formula; case; method; remark; quadrupole coupling C_Q of ¹⁷O [MHz]
amorphous oxide with a metal composition of In:Ga:Zn = 3:2:1; "O atom (bonded to 2 In and 1 Ga; 3.30 Å from the defect) at an O vacancy (charge 0; the missing O was bonded to 2 In and 1 Ga; nearest metals In at 1.7 Å, In at 1.9 Å, Ga at 2.6 Å, Ga at 3.1 Å and Ga at 3.4 Å)"; LAK on r2SCAN geometries; "such values missed their lab check; a learned potential made the glass"; 4.19
amorphous ternary oxide containing indium and gallium in a mole ratio of 1 to 5; O atom (bonded to 3 Ga at 1.91 to 1.95 Å), melt-quench model no. 8, without defects; LAK on r2SCAN geometries; "such values missed their lab check; a learned potential made the glass"; 5.64